Computed values

TASK predicts that Sr<sub>2</sub>MgTeO<sub>6</sub> [C2/m] has a calculated energy gap of 4.29 eV. r²SCAN+D3(BJ)-ATM gives CaO<sub>2</sub> [C2/c] a calculated energy gap of 3.73 eV. HSEsol predicts that SnSiGe<sub>3</sub> [C2/m] has a calculated energy gap of 0.55 eV. mBJ gives Ag2HgGeS2Te2 [C2] (-3% uniaxial strain along [010]) a calculated energy gap of 0.67 eV.